ordered BaSn0.75Ge2.25 in Cm, monoclinic (+1.6% uniaxial strain along [001]) was studied in r²SCAN, where its calculated E_gap equals 0.00 eV. Within HSE, BeCo2Si in P4/mmm, tetragonal is found to have a calculated E_gap of 0.00 eV. HgTlN3O6 in R3, rhombohedral was studied in HSE, where its calculated E_gap equals 2.68 eV. Hf4ZrS8Te2 in C2/m, monoclinic was studied in rev-vdW-DF2, where its calculated E_gap equals 0.00 eV.